otherwise H-covered GaN(0001), reaction OH* + H* → O* + H2(g) (elimination from an adsorbed fragment; the group's H leaves with the other site's H) at two neighbouring top atoms (Ga-OH and Ga-H), H on three top atoms in four, 1.05 nm² cell
functional: transition-state theory on ωB97M-V//r2SCAN+rVV10
remark: not checked against measurements; the surface rearranged as it relaxed
common logarithm of the reaction rate constant over the barrier (s⁻¹) at T = 700 °C: 4.0
common logarithm of the reaction rate constant over the barrier (s⁻¹) at T = 900 °C: 5.4
common logarithm of the reaction rate constant over the barrier (s⁻¹) at T = 1100 °C: 6.4

α-cristobalite SiO2(101) surface with a single-silanol density of 4.9 nm⁻², reaction O-H* + MgCp2 → O-Mg(C5H5)* + CpH (first ligand exchange), surface cell area 1.63 nm²
functional: transition-state theory on HSE06-D3(BJ)//r2SCAN+rVV10
remark: r2SCAN+rVV10 missed its lab check on barriers; the products lie above the transition state
log₁₀ of the first-order rate constant for reaction from the adsorbed state, in s⁻¹, at 100 °C: 8.3
log₁₀ of the first-order rate constant for reaction from the adsorbed state, in s⁻¹, at 200 °C: 9.2
log₁₀ of the first-order rate constant for reaction from the adsorbed state, in s⁻¹, at 300 °C: 9.8
log₁₀ of the first-order rate constant for reaction from the adsorbed state, in s⁻¹, at 400 °C: 10.2